* (101)-oriented Zr$_4$Mn surface (I4/m), 8.9 Å film: HSE06 near-Fermi-level density of states (DOS, window half-width ≈ 0.2 eV) 0.715 states/eV per atom
* Ti$_5$Al$_2$N$_3$ (R$\bar{3}$m), neutral titanium vacancy (VTi) (site 1 of 3), 40-atom cell, from the pure elements: r2SCAN formation energy E$_f$ 3.59 eV
* Ti2Ni3Si4 (Cmce), (110) surface, 9.4 Å film: PBEsol workfunction 4.66 eV
* NaBaTa2O6 (Cmmm), neutral Ta vacancy, 30-atom cell: vdW-DF3-opt1 near-Fermi-level density of states (DOS, window half-width ≈ 0.4 eV) 0.602 states/eV per atom
* Ir$_2$PdGa$_3$ (P4/mmm): v2-sregTM calculated band gap 0.00 eV
* (10$\bar{1}$0)-oriented Al$_3$As$_2$Sb surface (P6$_3$mc), 7.1 Å film: HSE06 calculated band gap 1.55 eV
* Pb$_4$SeTe$_3$ (Pm): PBEsol calculated HOMO-LUMO energy gap ΔE$_{HL}$ 0.000 eV
* Y$_2$CBr$_2$ (R$\bar{3}$m), free-standing 2D crystal, 1 layer: optB88-vdW calculated band gap 0.89 eV
* Zn$_2$MnPN$_4$ (Fmm2), germanium incorporated on the phosphorus sublattice (GeP), 1 in 4: r2SCAN (remark: doubtful) M$_{tot}$ per cell 0.441 Bohr magnetons, max. atomic spin moment m$_s$ 3.507 Bohr magnetons
* (11$\bar{2}$0)-oriented KScSeTe surface (R3m), 8.2 Å film: HSE06 specific surface energy 0.40 J/m^2
* LaAg$_9$Zn$_3$ (P$\bar{1}$): PBEsol near-Fermi-level density of states (DOS, window half-width ≈ 0.4 eV) 0.405 states/eV per atom
* Zr$_5$GaSn$_3$ (P6$_3$/mcm), tantalum incorporated on the zirconium sublattice (TaZr) (8-fold site), 1 in 20: r2SCAN+SOC near-Fermi-level density of states (DOS, window half-width ≈ 0.4 eV) 0.567 states/eV per atom
* Ti$_3$TaCoAl$_5$ (P4mm): PBEsol calculated band gap 0.00 eV
* RbBS2 (R-3c): PBEsol calculated band gap 2.70 eV
* (001)-oriented HfGa2-type TiAl$_2$ surface, 12.1 Å film: LDA workfunction 4.39 eV
* Sr2Pd3InGe4 (C222), Al substituting for Ge (site 2 of 3), 1 in 12: PBEsol near-Fermi-level density of states (DOS, window half-width ≈ 0.4 eV) 0.422 states/eV per atom